Crystal  Space group  Case  Theory  Remark  Volume [Å³/atom]
Y5FeAg4  P4/mmm  -  HSE06  doubtful  24.0
monoclinic intermetallic W5Mo  C2/m  +2.4% equibiaxial strain in (100)  PET-OMat-S (machine-learned potential)  -  16.6
orthorhombic CdZn2STe2  C222  -  MACE-MPA-0 (machine-learned potential)  -  25.3
P2S7  P-1  -  r2SCAN+D3(BJ)  -  23.7